Formula  Space group  Case  Functional  Average electron effective mass [mₑ]
monoclinic MgSiO3 (magnesium metasilicate)  C2/m, no. 12  +4.5% biaxial strain in the (001) plane  GGA-PBEsol  0.43
trigonal Ga2AlIn3N6  P31m, no. 157  +1.5% uniaxial strain along [0001]  GGA-PBEsol  0.08